At the GGA-PBEsol level, a kink in the A step (close-packed, with a square microfacet) on the (111) surface of Rh in Fm-3m (unreconstructed, from the vicinal (15 13 23) surface with kinks 12.0 Å apart and terraces 8.7 Å wide, mean over the Rh atoms with 7 neighbours within 3.20 Å) shows an outward displacement from the bulk site (normal to the vicinal surface) of -0.13 Å, a mean change in its bond lengths from the bulk of -2.0 % and a centre of its occupied d states (relative to the Fermi level) of -2.33 eV. At the r²SCAN level, the (11-22) facet of aluminium nitride in P63mc (wurtzite structure, 18.4 Å slab, relaxed in the 1×1 cell, a corrugated cut whose sides interlock by 0.31 Å, with Al outermost on one side and N on the other, on the side cut with Al outermost, for the outermost N atom) (remark: may depend on the slab's thickness) shows an outward displacement from the bulk site of -0.01 Å, a lateral displacement from the bulk site of 0.21 Å, a Bader charge of -2.31 e, a shortest N-Al distance of 1.775 Å and an atomic magnetic moment of 0.05 μB. At the GGA-PBEsol level, the loosely packed step along the [11-2] direction on the (111) facet of cobalt disilicide (CaF₂ structure, non-reconstructed, from vicinal (597) with monolayer steps separated by 13.2 Å terraces, complete Si–Co–Si sandwich on top, step-edge termination with the third lowest PBEsol energy midway between the Si-rich and Co-rich limits, fewest neighbors on Co (4), 1 fewer Si per edge repeat than bulk and terraces account for, evaluated for the Co having 6 neighbors out to 2.76 Å) shows an outward displacement from the bulk site (normal to the vicinal surface) of -0.07 Å, a mean change in its bond lengths from the bulk of -0.8 % and a centre of its occupied d states (relative to the Fermi level) of -1.99 eV. According to r²SCAN, the (0001) facet of germanium(II) telluride in R3m (polar rhombohedral structure, 18.4 Å slab, relaxed in the 1×1 cell, cut between atomic planes 2.24 Å apart, with Ge outermost on one side and Te on the other, on the side cut with Te outermost, for the Ge atom 1.40 Å below the outermost atom) (remark: may depend on the slab's thickness) has an outward displacement from the bulk site of 0.15 Å, a lateral displacement from the bulk site of 0.00 Å, a Bader charge of 0.38 e and a shortest Ge-Te distance of 2.794 Å.